Simulation summary

Formula	Case	Method	Remark	Result
V_O + 2 H near the a-La2O3/a-SiO2 interface	1.8 Å into the a-La2O3 from interface 1	HISS	one site in one model; the defect moves or rebonds away from this site; a lower structure may be missing; the passivant doesn't stay bonded at the defect; an unsure charge correction; its depth differs with its charge; not checked against measurements	binding energy (positive if bound) relative to 2 free H atoms (Fermi level at the VBM of amorphous La2O3) 11.76 eV; binding energy (positive if bound) relative to 2 free H atoms (Fermi level at mid-gap of amorphous La2O3) 6.41 eV
O vacancy with 2 added H near the a-SiO2/a-InGaZnO4 interface (model 2)	5.7 Å into the a-SiO2 from interface 2	HISS	one site in one model; includes a wider rearrangement of the stack; the passivant doesn't stay bonded at the defect; an unsure charge correction; its depth differs with its charge; not checked against measurements	binding energy (positive if bound) relative to 2 free H atoms (Fermi level at the VBM of amorphous InGaZnO4) 9.60 eV; binding energy (positive if bound) relative to 2 free H atoms (Fermi level at mid-gap of amorphous InGaZnO4) 6.05 eV
V_O + 2 H near the a-Al2O3/a-SiO2 interface	2.6 Å into the a-Al2O3 from interface 1	HSE06	one site in one model; a nearby site is lower; a lower state of another sort isn't counted; a lower structure may be missing; the passivant doesn't stay bonded at the defect; includes a wider rearrangement of the stack; not checked against measurements	binding energy (positive if bound) relative to 2 free H atoms (charge +2 before and after) 5.70 eV; binding energy (positive if bound) relative to 2 free H atoms (Fermi level at mid-gap of amorphous Al2O3) 5.70 eV
V_O carrying 2 extra H atoms near the amorphous Al2O3/single-layer WSe2 interface	1.7 Å into the a-Al2O3 from interface 1	r2SCAN+rVV10	one site in one model; not checked against measurements	binding energy (positive if bound) relative to 2 free H atoms (charge 0 before and after) 5.20 eV; binding energy (positive if bound) relative to 2 free H atoms (Fermi level at mid-gap of monolayer WSe2) 5.20 eV; binding energy (positive if bound) relative to 2 free H atoms (Fermi level at the CBM of monolayer WSe2) 5.20 eV